Calculated properties

the (1 1 0) La3Pt3P2 surface [Cmcm] (d_slab = 7.8 Å) was studied in LDA, where its work function equals 3.98 eV.

Within HISS, the (1 1 0) Nb4VIr5 surface [P4/mmm] (d_slab = 8.0 Å) (remark: doubtful: it includes the strain energy of another functional's geometry) is found to have a surface energy of 3.38 J/m².

the (1 1 1) Ti3Sb surface [Pm-3m] (d_slab = 7.1 Å) was studied in rMS-RPBEl, where its density of states within about 0.2 eV of the Fermi level equals 1.316 states/eV per atom.

Within SCAN, a neutral O interstitial in RaAlO6I [P312] (27-atom cell) (remark: doubtful: the cell's symmetry or starting geometry may have kept it from a lower structure) is found to have a net spin moment of the cell of 2 μB and a largest spin moment on one atom of 1.305 μB.

In substituting for Si in beta-ZrSi [Cmcm] (1 in 12) was studied in LDA (remark: doubtful: it includes the strain energy of another functional's geometry), where its substitution energy equals 1.82 eV.

A W_Nb center (next to 8 Nb) in Nb3Rh [P4/mmm] (1 in every 24 substituted) was studied in HISS, where its density of states within about 0.4 eV of the Fermi level equals 0.587 states/eV per atom.

Within r2SCAN+D4, Au2Ag7 [P-31m] (remark: doubtful: it includes the strain energy of another functional's geometry) is found to have a formation energy of -0.04 eV per atom.

the (1 0 1) La3Ti2N6 surface [I4/mmm] (d_slab = 3.9 Å) was studied in LDA, where its calculated band gap equals 0.00 eV.

Ti6CuNi [P4/mmm] was studied in PBEsol, where its density of states within about 0.4 eV of the Fermi level equals 1.095 states/eV per atom and its energy of mixing from Ti3Cu and Ti3Ni in the P4/mmm structure equals 10.52 meV/atom.

Within HSE06, a neutral Co-on-Nb antisite in Nb2Co3Cu [R-3m] (24-atom cell) is found to have a spin polarisation near the Fermi level of 13.00 % and a largest spin moment on one atom of 2.078 μB.

Nb substituting for Ta in Hf2TaMoSi2 [Pmc21] (1 in 4) was studied in optB88-vdW (remark: doubtful: it includes the strain energy of another functional's geometry), where its substitution energy equals 0.01 eV.

Within r2SCAN, MgTiN2 [Pnma] is found to have a volume of 11.4 Å³ per atom.

Within LDA, the (1 1 0) CoNi3Cu2 surface [P4mm] (d_slab = 7.0 Å) (remark: doubtful) is found to have a spin polarisation near the Fermi level of -66.54 %.

Within r2SCAN, a Ti_Zr center in ZrTa2Si2 [P4/mbm] (1 in every 6 substituted) is found to have a lattice constant a of 6.840 Å, a lattice constant c of 3.484 Å, a mean distance from the doped site to its 4 nearest neighbours of 2.664 Å and a change in volume per atom of -1.128 %.

A Pb_Bi center in AgBiF4 [I4_1md] (1 in every 4 substituted) was studied in AM05 (remark: doubtful: it includes the strain energy of another functional's geometry), where its substitution energy equals 0.93 eV.

A neutral V_Ca center in a sheet of Ca2MnBr6 (27-atom simulation cell) was studied in HSE06, where its electron affinity equals 6.43 eV.